r²SCAN run on an extra Cu atom in amorphous GeS2, charge -1, Fermi level at mid-gap, mean over cells' lowest sites (remark: not checked against measurements; a learned potential made the glass; the guest binds to a flaw of the glass in some cells) finished: E_sol vs. bulk Cu = -0.37 eV, solution energy relative to a free copper atom = -4.26 eV
RPBE//PBE0-D3(BJ) run on the gas-phase reaction CH2CHOH → CH2CO + H2 (remark: not checked against measurements) finished: ΔH_rxn at 298 K = 45.0 kJ/mol
CCSD(T)//ωB97X-D3(BJ) run on reaction C₂Cl₄(g) + e⁻ → CCl₂CCl⁺(g) + Cl(g) + 2e⁻, parent molecule: tetrachloroethylene finished: thermodynamic threshold energy at 0 K = 12.62 eV
HSE06 ΔSCF on r²SCAN+rVV10 geometries run on α-cristobalite SiO₂(101) slab with single (Q3) silanols at a coverage of 4.9 nm⁻², surface O atom (bonded to Si, and to Si of the adsorbate; 0.1 Å above the adsorbate-free surface's top heavy atom) beside the adsorbed product of the step O-SiH(NMe2)2* + H → O-SiH(NMe2)* + HNMe2 (earlier: SiH(NMe2)3 binds at O-H and loses NMe2 as HNMe2), coverage = 0.61/nm2 (remark: its lab check passed, but had no case like this; the product may have lower forms) finished: O 1s XPS peak position on a binding-energy scale zeroed at the adsorbate-free surface's vacuum level and calibrated with one measured line = 537.99 eV, O 1s chemical shift referenced to the substrate's own O 1s line = 0.04 eV
r²SCAN+rVV10//rev-vdW-DF2 run on SiH₃I(ads) on Ti₅Si₃(0001) with Si/Ti termination (remark: the same calculation in rev-vdW-DF2 missed its lab check; run without spin, with rev-vdW-DF2's change with spin added; the program warned about an electronic state; an adsorbate has partly split) finished: adsorption energy E_ads (negative = bound) = -3.00 eV, E_f [SiH₄(g)/HI(g)/H₂(g) reference] = -3.69 eV
r²SCAN+rVV10 run on O-terminated TiN(111) with 1 ML O on the sites of the next N layer and H on 1/3 of the O atoms, reaction RuCp2 → C10H9Ru* + H* (by C-H scission; RuCp2 = bis(cyclopentadienyl)ruthenium), surface cell area 0.93 nm² (remark: this method missed its lab check on barriers; a structure isn't fully relaxed) finished: reaction barrier from the adsorbed state = 3.69 eV, transition-state level, with the zero of energy at the separated reactants = 2.73 eV
r²SCAN with semicore states run on amorphous InGaZnO4 of low density (5.24 g/cm³), O atom (bonded to 3 In and 1 Ga at 1.97 to 2.20 Å), defect-free, quenched sample 1 (remark: such values missed their lab check; a learned potential made the glass) finished: ¹⁷O QCC (C_Q) = -3.14 MHz
HSE06 ΔSCF on r²SCAN+rVV10 geometries run on β-Si₃N₄(0001) (6.0 NH₂/nm², 6.0 NH/nm²), Sn atom (bonded to 4 Cl, and to N of the surface) of intact adsorbed SnCl4, coverage = 0.67/nm2 (remark: its lab check passed, but had no case like this; its calibration, in a metal, may not carry over; less sure, as electrons probably drifted into a level that the hole pulls down) finished: Sn 3d5/2 XPS peak position on a binding-energy scale zeroed at the adsorbate-free surface's vacuum level and calibrated with one measured line = 491.94 eV
harmonic transition-state theory on rev-vdW-DF2 run on reaction Mo(PhEt)* + O* → Mo* + cyclo[C(CH2CH3)(O)CHCHCHCHCH]* on Mo(110), PhEt: ethylbenzene (remark: this method missed its lab check on barriers; the saddle is only one stage's, and another may be higher; the barrier may be far too high, as the path may not begin at the reactant's lowest pose; DFT didn't follow the whole path) finished: log10 k_fwd (s⁻¹ per site, unit coverages) at 200 °C = -18.4, log10 k_fwd (s⁻¹ per site, unit coverages) at 300 °C = -13.0, log10 k_fwd (s⁻¹ per site, unit coverages) at 400 °C = -9.3, log10 kb (s⁻¹ per site, unit coverages) at 300 °C = 3.5
detailed balance with unit sticking on rev-vdW-DF2 run on Co(EtCp)2 adsorbed on Si-terminated CoSi2(111) (remark: this method missed its lab check on binding energies) finished: common logarithm of the desorption rate coefficient k_des in s⁻¹ at 200 °C = 1.0, common logarithm of the desorption rate coefficient k_des in s⁻¹ at 300 °C = 4.1, common logarithm of the desorption rate coefficient k_des in s⁻¹ at 400 °C = 6.3
rev-vdW-DF2//r²SCAN+rVV10 run on clean Cu(111), inhibitor layer of N,N-dimethylaniline (bound by PhNMe2 → C8H10N* + ½ H2), surface cell area 1.48 nm² (remark: r2SCAN+rVV10 missed its lab check on layers' densities and losses; the full layer is unfavourable at 200 °C and 100 Pa; this layer may not form) finished: reaction energy per added molecule from 1.3 to 2 per nm² = 0.02 eV, reaction energy per added molecule from 2 to 2.7 per nm² = 0.32 eV
HSE06 run on diamond cubic Si (space group No. 227), Hf at an interstitial site (Hfᵢ), charge +1, spin 3/2, about Td symmetry, nucleus: Hf with 10 Si at 2.51 to 2.80 Å, part of the defect and with the most spin (remark: hardly checked against measurements for such a metal; the orbital term is left out, and may be large; the isotropic part lacks core polarization) finished: isotropic component of the ¹⁷⁷Hf hyperfine tensor = -4.80 MHz, ¹⁷⁷Hf anisotropic hyperfine parameter b (A∥ = a + 2b) = 0.00 MHz
ωB97M-V//ωB97X-D3(BJ) run on gaseous MoO2Cl(OtBu), name: (tert-butoxo)chlorodioxomolybdenum finished: oxygen 2p content of the orbital vacated by vertical electron removal = 62 %, carbon 2p content of the orbital vacated by vertical electron removal = 25 %, chlorine 3p content of the orbital vacated by vertical electron removal = 6 %, hydrogen 1s content of the orbital vacated by vertical electron removal = 4 %, rms radius of the orbital vacated by ionization without geometry relaxation = 2.0 angstrom
optB88-vdW//rev-vdW-DF2 run on CH₃NH dissociation into CH₃ and NH on the Si-terminated (011) surface of IrSi (lattice axes b < a < c) (remark: the same calculation in rev-vdW-DF2 missed its lab check) finished: reaction barrier measured from the adsorbed reactant = 2.72 eV
r²SCAN-D4//ωB97X-D3(BJ) run on gas-phase dissociative ionization e⁻ + SbCl2(NHMe) → SbCl2⁺ + NHMe + 2 e⁻ (remark: not checked against measurements) finished: thermodynamic threshold energy at 0 K = 10.77 eV
LAK ΔSCF on r²SCAN geometries run on non-crystalline In-Zn oxide of metal composition In:Zn = 1:1, defect-free (remark: such values missed their lab check; a learned potential made the glass) finished: change in the mean binding-energy difference O 1s less In 3d (relative to crystalline In2O3, mean over 4 quenched samples) = -0.06 eV, change in the mean binding-energy difference O 1s less In 3d (relative to crystalline In2O3, lowest of 4 quenched samples) = -0.14 eV, change in the mean binding-energy difference O 1s less In 3d (relative to crystalline In2O3, highest of 4 quenched samples) = 0.00 eV, 1-sigma scatter of the change in the average XPS binding energy difference O 1s − In 3d (4 quenched samples) = 0.06 eV, change in the mean binding-energy difference O 1s less Zn 2p (relative to crystalline ZnO, mean over 4 quenched samples) = -0.52 eV, change in the mean binding-energy difference O 1s less Zn 2p (relative to crystalline ZnO, lowest of 4 quenched samples) = -0.58 eV
PBEsol run on antipolar Pbca ZrO₂ doped with 12.5 cat.% Ge that successively fills adjacent cation planes perpendicular to the b axis of the polar phase, variable-cell relaxation to zero stress, Zr₂₈Ge₄O₆₄ supercell (remark: not checked against measurements; the monoclinic phase is strongly distorted) finished: total energy relative to monoclinic = 86.0 meV per formula unit
ωB97M(2) with measured sublimation enthalpies run on reaction Ir(CH2CHCH2)3(g) → Ir(s) + 2 CH2CCH2(g) + 3/2 C2H2(g) + 2 H2(g) (remark: the same calculation in ωB97M-V missed its lab check) finished: reaction enthalpy ΔH at T = 298 K = 5.88 eV
r²SCAN on HSE06 geometries run on wurtzite GaN (space group P63mc), interstitial O, charge -1, spin 1/2, about Cs symmetry, nucleus: N with 4 Ga at 1.83 to 2.27 Å and 1 O at 2.10 Å, with the most spin (remark: this charge is never the stable one) finished: e²Qq/h (¹⁴N) = 3.01 MHz, spin-up minus spin-down electron count in the atom's Voronoi cell = 0.598 electrons
r²SCAN+rVV10//rev-vdW-DF2 run on the reaction cyclo[C(CHCH3)CCHCHCH]* → cyclo[C(CHCH3)CCCHCH]* + H* on Si-terminated NiSi2(111) (remark: the same calculation in rev-vdW-DF2 missed its lab check) finished: reaction barrier measured from the adsorbed reactant = 1.55 eV
harmonic transition-state theory on r²SCAN+rVV10//rev-vdW-DF2 run on C₂H₆* -> C₂H₅* + H* on δ-Ni₂Si(100) with Ni termination, in the b < a < c setting (remark: the same calculation in rev-vdW-DF2 missed its lab check on barriers) finished: log₁₀ of the forward rate constant kf (s⁻¹) at 200 °C = 5.3, log₁₀ of the forward rate constant kf (s⁻¹) at 300 °C = 6.5, log₁₀ of the forward rate constant kf (s⁻¹) at 400 °C = 7.4, log10 kb (s⁻¹ per site, unit coverages) at 300 °C = 8.7, log10 of the reaction probability per gas-surface collision at 300 °C = -4.1
r²SCAN on r²SCAN+rVV10 geometries run on bare NiAl(110), intact adsorbed SiH(NMe2)3, coverage 1.08 per nm² (remark: at best metastable, as a reacted form is lower) finished: work function of the adsorbate-covered surface = 2.63 eV
B2GP-PLYP-D3(BJ)//ωB97X-D3(BJ) run on electron-impact ion-pair formation from gas-phase InH₂(OH₂) producing InH₂⁻ and H₂O⁺ (remark: not checked against measurements) finished: thermodynamic threshold energy at 0 K = 11.49 eV
RPBE run on cubic Nb (space group No. 229), tensile loading in the [110] direction, uniaxial stress state (remark: not checked against measurements; in r2SCAN an instability sets in before the peak) finished: engineering strain at the peak of the tensile stress–strain curve = 37.5 %